First-principles data

vdW-DF3-opt2 predicts that ZnGeSbAs (I212121) has a mixing enthalpy with respect to I4̄2d ZnGeAs₂ and I4̄2d ZnGeSb₂ of 25.02 meV atom⁻¹.
HSE06 predicts that AsGe₂Sb₃Zn₂ (C2, #5) has a mixing enthalpy with respect to I4̄2d ZnGeAs₂ and I4̄2d ZnGeSb₂ of 13.04 meV atom⁻¹.